First-principles data

| Formula | System | Theory | Si-O Wiberg bond order (bond to the leaving group) | Intrinsic atomic orbital charge on the central Si [e] | Intrinsic atomic orbital charge on the leaving O [e] |
|---|---|---|---|---|---|
| TS4 of Si-O bond breaking in SiF$_3$-OSi(OH)$_3$ (SiO$_2$ cluster model) by H2O in water | 2 further explicit waters, in pure water, associative path; at this point: Si-O breaks | ωB97M-V/SMD//B3LYP-D4 | 0.26 | 2.06 | -0.88 |